DFT results

crystal; system; theory; remark; adsorption energy E_ads (negative = bound) [eV]; change in adsorption energy relative to the clean surface (positive = weaker binding) [eV]
BH3 adsorbed on Mo(321) precovered with 3.6 N(CH3)2 per nm²; 1.11 nm² cell; RPBE//rev-vdW-DF2; the same calculation in rev-vdW-DF2 missed its lab check on clean surfaces; -1.88; 0.41